* bilayer of WSSe (S-W-Se from the bottom) sliding from AbA BcB to AbA CaC stacking, stacking listed bottom to top, anions in uppercase: HSE06-D3(BJ) on r2SCAN+rVV10 geometries (remark: not checked against measurements) change in electrostatic potential difference across the slab (vacuum above minus vacuum below) 94.5 mV, switchable 2D polarization (half the absolute change in out-of-plane dipole moment per unit area) 0.418 pC/m
* pristine Ru(0001), Si atom (in C4H11OSi; bonded to O and 2 C, and to 2 Ru of the surface) of reacted SiMe3(OEt) (split into C4H11OSi (on Ru) and CH3 (on Ru)), θ = 0.99 nm⁻²: RPBE ΔSCF on r2SCAN+rVV10 geometries (remark: not checked against measurements; other products may be lower) core-level Si 2p3/2 binding-energy shift (relative to Si bonded to O and 3 C in gaseous SiMe3(OEt), after adding the adsorbate-free surface's work function) -1.39 eV
* Si vacancy near the SiO2/4H-SiC(0001) and (000-1) interfaces, site bound to 4 C in 4H-SiC, 3.8 Å from interface 2, where its (000-1) carbon face meets SiO2: HSE (remark: one site in one model; the defect moves or rebonds away from this site) total spin magnetic moment (q = +1) 1 μB, shortest C–C internuclear distance across the vacancy with defect charge q = +1 1.57 Å, largest Hirshfeld-projected spin on any one atom, an C atom, charge state +1 0.48 μB
* monoclinic HfO2, pair made of H in an interstitial position and a vacancy on the O sublattice, charge -1, on the O site with 4 Hf at 2.14 to 2.25 Å, atom: Hf with 1 H at 1.97 Å and 6 O at 2.07 to 2.28 Å, 2.0 Å from the defect: r²SCAN net Bader charge on Hf in the ground state 2.33 e, change in Hf Bader charge relative to the perfect crystal -0.32 e
* splitting of a free RuOF4 molecule into neutral RuF4 and O fragments: PBE0-D3(BJ)//ωB97X-D3(BJ) (remark: not checked against measurements) bond dissociation energy at 0 K 3.18 eV
* CHCHCHCO adsorbed on Rh(211): rev-vdW-DF2 net QTAIM charge on the adsorbate -0.56 e, ΔWF on adsorption, 1.07 nm² per adsorbate -0.39 eV, ω_max of the adsorbate (harmonic) 3009 cm^-1
* amorphous SiO2 with 4.1×10¹⁴ OH/cm², reaction Ru(dmbd)(CO)3 → Ru(dmbd)(CO)2* + CO (Ru(dmbd)(CO)3 = tricarbonyl(2,3-dimethylbutadiene)ruthenium) at a full inhibitor layer of trimethoxy(propyl)silane (bound by Si(nPr)(OMe)3 + H* → SiC5H13O2* + CH4O; 2.8 per nm²), simulation cell cross-section 1.45 nm²: rev-vdW-DF2//r2SCAN+rVV10 (remark: not checked against measurements; from a constrained structure, not a true saddle; one patch of a glass that a learned potential made; the slab has a lower form) transition-state level, with the zero of energy at the separated reactants 4.59 eV, energy barrier with respect to the adsorbed state 5.14 eV
* β-phase Si3N4 (0001) surface functionalized with NH2 at 6.0 groups/nm² and NH at 6.0 groups/nm², etch step (*N)2SiF2 + HCOOH(g) → (*N)SiF2(OCHO) + *NH (HCOOH breaking the Si-N back bond; once the site has reacted with 1 HF; the site also has a dative bond to *NH2), supercell cross-section 1.50 nm²: RPBE//r2SCAN+rVV10 (remark: not checked against measurements) adsorption energy E_ads before reaction (negative = exothermic) -0.22 eV
* amorphous mixed oxide of indium, gallium and zinc in the atomic proportions 5:1:6, 18 non-hydroxyl O atoms (those within 4 Å of the defect) at an O vacancy holding two H (charge +2; as one H on metal and a hydroxyl; the missing O was bonded to 3 In; nearest metals In at 2.0 Å, In at 2.3 Å, In at 2.6 Å, In at 2.9 Å and In at 3.3 Å): r²SCAN (remark: not checked against measurements; a learned potential made the glass; without the cell's charged background, about 0.2 eV higher per unit of positive charge) average initial-state O 1s BE shift vs. the same atoms in the defect-free cell 0.21 eV
* silicon-rich hydrogenated amorphous silicon nitride (SiN:H) with 13% H (modelled as Si52N56H16), reaction Si-N + NH3 → Si-NH2 + H-N of one molecule with one Si-N bond, lowest found in a search over such bonds: PBE0-D3(BJ) on r2SCAN+rVV10 geometries (remark: barely checked against measurements; the glass is a bond-switching model; probably about 0.2 eV too low, to judge by coupled cluster on molecules) E(TS) − E(free molecule) − E(empty glass) -0.05 eV
* NbRh (Pmma), r2SCAN structure, axes b < c < a: PBEsol + Boltzmann transport with a constant mean free path (remark: not checked against measurements) transverse orbital magnetoresistance Δρ/ρ at Bλ = 100 T nm (averaged over three axes) 2.2 %, transverse orbital magnetoresistance Δρ/ρ at Bλ = 1000 T nm (averaged over three axes) 47 %, longitudinal orbital MR ratio [ρ(B) − ρ(0)]/ρ(0) at Bℓ = 100 T nm, three-axis mean 0.65 %, longitudinal orbital MR ratio [ρ(B) − ρ(0)]/ρ(0) at Bℓ = 1000 T nm, three-axis mean 10 %
* reaction Co(acac)3(g) + 2 Si2Cl6(g) + 3/2 H2(g) → CoSi(s) + 3 SiCl4(g) + 6 C2H4(g) + 3 CO2(g), acac: acetylacetonate: rev-vdW-DF2 (remark: this method missed its lab check, putting depositions too far uphill) ΔE_rxn (electronic) 2.74 eV, reaction Gibbs energy at 200 °C with all gaseous species at partial pressures of 1 bar -3.18 eV, reaction Gibbs energy at 300 °C with all gaseous species at partial pressures of 1 bar -4.33 eV, reaction Gibbs energy at 400 °C with all gaseous species at partial pressures of 1 bar -5.46 eV
* anatase cell of 8 TiO2 units with gadolinium replacing 1 of the titanium atoms and 1 H in the interstices, most stable of the configurations tested, unstressed, P1 space group, axes in the ideal anatase setting with a ≤ b: DFT-LDA (remark: not checked against measurements; includes local shifts around the defects) average a-axis polar displacement of titanium atoms 0.024 Å, mean polar displacement Δ_Ti along b 0.035 Å, avg. Ti polar shift ∥ c 0.049 Å
* the aqueous reaction HF + SiH2(SiH3)2 → SiH2F(SiH3) + SiH4, undissociated molecules at 1 mol/L in pure water, no explicit solvent: ωB97M-V/C-PCM//B3LYP-D4 (remark: checked against only a few measurements) free energy of reaction ΔGr (T = 25 °C) -106.2 kJ/mol
* tetragonal (P42/nmc) ZrO2 with La on 6.25% of the cation sites and compensating vacancies on 1.56% of the O sites, clamped to the polar phase's (001) plane at 0% biaxial strain, in its own lowest orientation, one quasi-random Zr30La2O63 cell: GGA-PBEsol (remark: not checked against measurements) direction-averaged optical permittivity 5.48
* an O vacancy in a stack of amorphous ZrO2 between Pt(111) electrodes, 2.1 Å from the electrode's outer plane at interface 1, at a site bonded to 1 Pt + 3 Zr, 9.9×10¹³ per cm²: HSE (remark: one site in one model; includes a wider rearrangement of the stack; run without spin; only its sign was checked against measurements) ΔΦB,n (> 0 when the effective work function increases) -0.33 eV
* SiCl3N(C(CH3)(NCH3))(CH3) adsorbed on Ru/Si-terminated CsCl-type RuSi(110): rev-vdW-DF2 (remark: an adsorbed state has a lower form, perhaps behind a barrier; a lower, chelated state may have been missed) d_min(N–Ru), adsorbate N to surface Ru 2.25 Å, longest intra-adsorbate C-N bond length 1.48 Å, length of the C–C bond in the adsorbed state 1.49 Å, intra-adsorbate N–Si bond length 1.73 Å, longest intra-adsorbate Si-Cl bond length 2.05 Å
* a shorted capacitor of wurtzite Al0.67Sc0.33N (0001) between Pt(111) electrodes, 8 cation planes thick, ordered alloy with zigzag chains of the rarer cation, fcc Pt strained to fit the film, abrupt single-domain model, with 1/3 H added for each outermost cation at its top interface, polarized away from the top interface: r2SCAN+rVV10 (remark: not checked against measurements) P⊥ (E = 0, mid-film structure, vs. layered hexagonal) 107.9 μC/cm², electric displacement D at the film center 108.4 μC/cm², through-thickness strain in the middle of the film relative to bulk strained to the same in-plane lattice 0.2 %, avg. out-of-plane polar cation–anion offset (bulk) 0.50 Å
* non-crystalline InGaZnO4 formed by cooling at 3 kelvin per picosecond, O atom (bonded to 2 Ga and 1 Zn; to 3 Ga and 1 Zn without the defect; 3.18 Å from the defect) at an O vacancy (charge +2; the missing O was bonded to 1 In and 2 Ga; nearest metals Ga at 2.2 Å, In at 2.5 Å, Ga at 2.7 Å, Ga at 3.2 Å and In at 3.7 Å): HSE06 on r2SCAN geometries (remark: such values missed their lab check; a learned potential made the glass; includes a lasting rearrangement of the glass) ¹⁷O quadrupole coupling constant (C_Q) -4.89 MHz
* indium and tantalum co-doped HfO2, monoclinic P21/c polymorph, 12.5% and 12.5% of cation sites respectively, fully relaxed, single Hf24In4Ta4O64 SQS: r2SCAN+rVV10 effective coordination number of In 6.4, mean bond distance of In to its bonded neighbours 2.181 Å, effective coordination number of Hf 6.7, mean bond distance of Hf to its bonded neighbours 2.125 Å, effective coordination number of Ta 6.5, mean bond distance of Ta to its bonded neighbours 2.040 Å
* pristine p(2×2)-reconstructed Si(100) with buckled dimers, Si atom (in F3Si; bonded to 3 F, and to Si of the surface) of reacted SiF4 (split into F3Si (on Si) and F (on Si)), θ = 0.85 nm⁻²: r2SCAN ΔSCF on r2SCAN+rVV10 geometries (remark: its lab check passed, but had no case like this; other products may be lower) Si 2p3/2 XPS peak position on a binding-energy scale zeroed at the adsorbate-free surface's vacuum level and calibrated with one measured line 107.93 eV, silicon 2p3/2 core-electron binding energy shift (ΔCEBE) from the same level in the substrate 3.69 eV, Si 2p3/2 CLS in the initial-state approximation, relative to the substrate peak 1.86 eV, final-state contribution to the Si 2p3/2 core-level shift relative to the substrate peak 1.83 eV
* wurtzite GaN with Dy on 8.33% of the cation sites, stress-free, one quasi-random Ga44Dy4N48 cell: r²SCAN (remark: not checked against measurements) kt^2 2.9 %
* Zr4Al3 (P6/mmm), O in an interstitial position: r²SCAN relaxation volume in a 189-site supercell 10.7 Å3, nearest defect atom–Zr distance 2.04 Å
* two-atom system of uncharged B and Ni in free space, lowest electronic state found, unrestricted calculation: scalar-relativistic r2SCAN net number of unpaired spins at a separation of 1.4 Å 1
* gas-phase dissociation InH2(OiPr) → InH(OiPr) + H: CCSD(T)//ωB97X-D3(BJ) (remark: not checked against measurements) bond dissociation energy at 0 K 2.96 eV
* CH3NCH(ads) → CH3N(ads) + CH(ads) on mixed-terminated (Al/Rh) RhAl(110): harmonic transition-state theory on optB88-vdW//rev-vdW-DF2 (remark: the same calculation in rev-vdW-DF2 missed its lab check on barriers) base-10 logarithm of the forward reaction rate constant in s⁻¹ at 200 °C -1.9, base-10 logarithm of the forward reaction rate constant in s⁻¹ at 300 °C 0.8, base-10 logarithm of the forward reaction rate constant in s⁻¹ at 400 °C 2.6, log10 of the reverse rate constant in s⁻¹ at 300 °C, per site at unit coverages 3.0
* Ti3Pt5 (Ibam), r2SCAN structure, axes a < c < b: HSE vF (Fermi-surface average) 3.58 ×10⁵ m/s
* gaseous Si(OSiH3)3(OCH2CH3): ωB97X-D3(BJ) magnitude of the dipole moment 1.65 D
* surface reaction BH2OC(CH3)(CHC(CH3)(O))_ads → acac_ads + BH2_ads on Ni(111), acac: acetylacetonate: harmonic transition-state theory on r2SCAN+rVV10//rev-vdW-DF2 (remark: the same calculation in rev-vdW-DF2 missed its lab check on barriers) base-10 logarithm of the forward reaction rate constant in s⁻¹ at 200 °C 4.7, base-10 logarithm of the forward reaction rate constant in s⁻¹ at 300 °C 6.2, base-10 logarithm of the forward reaction rate constant in s⁻¹ at 400 °C 7.3, log10 of the reverse rate constant in s⁻¹ at 300 °C, per site at unit coverages 8.2, log10 of the reactive sticking coefficient at 300 °C 0.0
* Cu (Fm-3m), Ge–vacancy pair, in the lowest-energy configuration along its migration path: GGA-PBEsol (remark: a rival form or path lies close; this method missed its lab check) principal value of the isotropic elastic dipole tensor, P (positive = expansive) -1.1 eV
* an N vacancy near the interface of SiO2 on GaN(1-100), 6.2 Å into the GaN from interface 2, at a site bonded to 4 Ga: HSE (remark: one site in one model; this method missed its lab check) Hubbard U of the defect level, U_eff, with q = +2 as the middle charge state -0.05 eV, Hubbard U of the defect level, U_eff, with q = +1 as the middle charge state 2.67 eV, Hubbard U of the defect level, U_eff, with q = 0 as the middle charge state 0.13 eV
* gaseous MoCpH, name: (cyclopentadienyl)hydridomolybdenum: B2GP-PLYP-D3(BJ)//ωB97X-D3(BJ) (remark: not checked against measurements; a ground state's spin is unsure) vertical IE 6.61 eV, ionization energy (adiabatic) 6.35 eV, vertical electron affinity 0.62 eV, adiabatic electron affinity Eea 0.73 eV